[r²SCAN+U shifted to the HSE06 gap] CaV2O4 [P1, No. 1]: refractive index n at 29° from [010] (λ = 589 nm) = 2.12, 589 nm refractive index along an indicatrix axis inclined at 41° to a = 2.14, n (λ = 589 nm, E at 44° to c) = 2.20
[r²SCAN+U+rVV10] CsFeI4 (cesium tetraiodoferrate(III)) [P21/c, No. 14]: single-crystal elastic constant C11 = 18.8 GPa, single-crystal elastic constant C12 = 5.5 GPa, single-crystal elastic constant C13 = 6.5 GPa, single-crystal elastic constant C22 = 20.6 GPa, single-crystal elastic constant C23 = 7.1 GPa, single-crystal elastic constant C33 = 19.5 GPa